Computed values

| crystal | case | method | remark | transition level above valence band of 4H-SiC (+2/+1) [eV] |
|---|---|---|---|---|
| Si on C's site near the interface of nitrided SiO2 on the polar faces of 4H-SiC | 0.7 Å into the 4H-SiC from interface 1, the Si face, (0001), of 4H-SiC against nitrided SiO2, at a site bonded to 4 Si | TASK | one site in one model; one charge is only metastable; includes a wider rearrangement of the stack; the same calculation in HSE06 missed its lab check | -0.47 |